ILaPt, isolated sheet | r2SCAN | ionisation energy 5.3 eV
rhombohedral MgSn2 (space group R32), neutral missing tin atom (next to 4 Mg and 8 Sn), supercell of 24 atoms, under tin-rich conditions | LDA (remark: doubtful: it includes the strain energy of another functional's geometry) | E_form 0.4 eV
monoclinic Al8Mo2Nb (space group C2/m), (100) surface, film thickness 13.6 Å | r2SCAN | mean nearest-neighbor separation 2.629 Å | vertical distance between the film's topmost and bottommost nuclei 12.97 Å | shortest interatomic distance d_min 2.559 Å
orthorhombic CdCuMgSi2Ti2Zn2 (space group Amm2) | PBEsol | DOS within ~0.4 eV of EF 0.518 states/eV per atom | ΔE_mix vs. Amm2 Mg3CuZn2CdSi2 and Amm2 Ti3CuZn2CdSi2 -18.85 meV/atom
L12 Ir3Ta (space group Pm-3m), iron dopant on an iridium site, 1 of 24 replaced | PET-OMat-S (machine-learned potential) | substitution energy 0.8 eV
cubic Ir4SrY (space group F-43m), neutral yttrium antisite on the iridium site, supercell size: 24 atoms, reference: pure elements | AM05 (remark: doubtful: it includes the strain energy of another functional's geometry) | E_form 0.8 eV
WInO4 (space group P21/c), F substituting for O (2-fold site), 1 in 16 | r2SCAN | DOS within ~0.4 eV of EF 0.409 states/eV per atom
monoclinic C3Hf6N4Zr (space group C2/m), neutral carbon self-interstitial, supercell size: 42 atoms, reference: pure elements | r2SCAN | E_form 4.5 eV
trigonal Ca2Cl2Te (space group P-3m1), (11-20) surface, film thickness 9.0 Å | PBEsol | ionisation energy 4.8 eV
cubic Ir3Ru (space group Pm-3m), (111) surface, film thickness 11.0 Å | LDA | DOS within ~0.2 eV of EF 1.299 states/eV per atom
Au2Cu2SnSb (space group I4mm), neutral Au vacancy (next to 1 Au, 4 Cu, 4 Sb and 1 Sn), 30-atom cell | r2SCAN+SOC | DOS within ~0.4 eV of EF 0.334 states/eV per atom
rock-salt SnSe (space group Fm-3m), Zn substituting for Sn, 1 in 16 | HSE06 (remark: doubtful: the cells may differ in a second way, such as a distortion that only some of them made, so their differences needn't come from the stated change) | substitution energy -0.4 eV